First-principles data

BaYLiSe$_3$ (P2$_1$/m, No. 11) by DFT (PBEsol) → mean distance from Li to its 6 nearest neighbours 2.630 Å
FrNaLiP (Pmn2$_1$, No. 31) by DFT (PBEsol) → mean distance from Li to its 6 nearest neighbours 2.769 Å